Simulation summary

DD-r2SCANH with spin-orbit coupling gives ordered Sr<sub>0.5</sub>Ca<sub>0.5</sub>TeO<sub>3</sub> (space group P2<sub>1</sub>/c, monoclinic) an offset of the lowest direct gap above the band gap computed with DD-r²SCANH of 0.02 eV.
DD-r2SCANH with spin-orbit coupling gives paratellurite (tellurium dioxide) an offset of the lowest direct gap above the band gap computed with DD-r²SCANH of 0.08 eV.
DD-r2SCANH with spin-orbit coupling predicts that cesium tetrabromopalladate(II) (Cs<sub>2</sub>PdBr<sub>4</sub>) (space group P4/mmm, tetragonal) has an offset of the lowest direct gap above the band gap computed with DD-r²SCANH of 0.04 eV.
DD-r2SCANH with spin-orbit coupling predicts that RbSr2Ta3O10 (space group P4/mmm) has an offset of the lowest direct gap above the band gap computed with DD-r²SCANH of 0.33 eV.
DD-r2SCANH with spin-orbit coupling gives CsTa(PO₄)₂ (space group P2₁/m, No. 11) an offset of the lowest direct gap above the band gap computed with DD-r²SCANH of 0.07 eV.
DD-r2SCANH with spin-orbit coupling predicts that Ba<sub>8</sub>Ti<sub>3</sub>SiS<sub>16</sub> (space group Pm, monoclinic) has an offset of the lowest direct gap above the band gap computed with DD-r²SCANH of 0.00 eV.
DD-r2SCANH gives ordered Na<sub>1.5</sub>Li<sub>0.5</sub>TiO<sub>3</sub> (space group C2/c, monoclinic) an offset of the lowest direct gap above the band gap computed with DD-r²SCANH of 0.13 eV.
DD-r2SCANH with spin-orbit coupling predicts that BaTaVO<sub>6</sub> (space group Pc, monoclinic) has an offset of the lowest direct gap above the band gap computed with DD-r²SCANH of 0.14 eV.
DD-r2SCANH with spin-orbit coupling predicts that LaCoN<sub>3</sub> (space group C2/m, monoclinic) has an offset of the lowest direct gap above the band gap computed with DD-r²SCANH of 0.09 eV.
DD-r2SCANH with spin-orbit coupling predicts that rubidium tungstate (Rb<sub>2</sub>WO<sub>4</sub>) (space group Fd-3m, cubic) has an offset of the lowest direct gap above the band gap computed with DD-r²SCANH of 0.18 eV.
DD-r2SCANH with spin-orbit coupling predicts that rubidium hexafluorotantalate (RbTaF<sub>6</sub>) (space group R-3, rhombohedral) has an offset of the lowest direct gap above the band gap computed with DD-r²SCANH of 0.02 eV.
DD-r2SCANH with spin-orbit coupling predicts that CaAlTaO<sub>5</sub> (space group C2/c, monoclinic) has an offset of the lowest direct gap above the band gap computed with DD-r²SCANH of 0.07 eV.
DD-r2SCANH with spin-orbit coupling predicts that SbSeI (space group P3m1) has an offset of the lowest direct gap above the band gap computed with DD-r²SCANH of 0.03 eV.
DD-r2SCANH with spin-orbit coupling gives CdZr(BO<sub>3</sub>)<sub>2</sub> (space group R-3, rhombohedral) an offset of the lowest direct gap above the band gap computed with DD-r²SCANH of 0.26 eV.
DD-r2SCANH with spin-orbit coupling gives ordered Rb<sub>0.5</sub>Li<sub>0.5</sub>Br (space group Cmcm, orthorhombic) an offset of the lowest direct gap above the band gap computed with DD-r²SCANH of 0.00 eV.
DD-r2SCANH with spin-orbit coupling gives Pb<sub>5</sub>Bi<sub>2</sub>O<sub>4</sub>F<sub>8</sub> (space group I4/mmm, tetragonal) an offset of the lowest direct gap above the band gap computed with DD-r²SCANH of 0.11 eV.
DD-r2SCANH with spin-orbit coupling predicts that RbAgBi2O4 (space group C2/m) has an offset of the lowest direct gap above the band gap computed with DD-r²SCANH of 0.11 eV.
DD-r2SCANH with spin-orbit coupling gives baddeleyite-type NbON (space group P21/c) an offset of the lowest direct gap above the band gap computed with DD-r²SCANH of 0.13 eV.
DD-r2SCANH with spin-orbit coupling predicts that gallium vanadate (GaVO<sub>4</sub>) (space group I4<sub>1</sub>md, tetragonal) has an offset of the lowest direct gap above the band gap computed with DD-r²SCANH of 0.00 eV.
DD-r2SCANH with spin-orbit coupling gives NaCaSb (space group F-43m, cubic) an offset of the lowest direct gap above the band gap computed with DD-r²SCANH of 0.35 eV.
DD-r2SCANH with spin-orbit coupling gives CsNbWO6 (space group Cc) an offset of the lowest direct gap above the band gap computed with DD-r²SCANH of 0.24 eV.
DD-r2SCANH with spin-orbit coupling predicts that CdIBr (space group P6<sub>3</sub>mc, hexagonal) has an offset of the lowest direct gap above the band gap computed with DD-r²SCANH of 0.00 eV.
DD-r2SCANH with spin-orbit coupling gives CsNaPbF<sub>6</sub> (space group F-43m, cubic) an offset of the lowest direct gap above the band gap computed with DD-r²SCANH of 0.00 eV.
DD-r2SCANH predicts that magnesium orthotitanate (Mg<sub>2</sub>TiO<sub>4</sub>) (space group Pnma, orthorhombic) has an offset of the lowest direct gap above the band gap computed with DD-r²SCANH of 0.11 eV.